Task: estimate the r²SCAN molecular dynamics result for the recoil ejection of SiF3 from the surface of HF-treated Si(110) (starting termination of one H per top Si, uptake of 2.4 HF per nm²) (5.433 eV of recoil energy imparted along the outward normal to the entire SiF3 moiety, attached via 1 Si–Si bond with its Si lying 0.95 Å beneath the topmost atom, 1.25 nm² simulation cell, 0 K, single run).
Answer: z(14.8 fs) − z(0) for SiF3 0.51 Å, z(31.3 fs) − z(0) for SiF3 1.02 Å, z(50.8 fs) − z(0) for SiF3 1.53 Å, z(73.3 fs) − z(0) for SiF3 2.02 Å and z(101.8 fs) − z(0) for SiF3 2.50 Å